Calculations on K2NaIrH6 (potassium sodium iridium hydride) in Fm-3m ((110)-plane biaxial strain: -0.8%) with HSE06 yield a calculated smallest direct gap of 3.916 eV.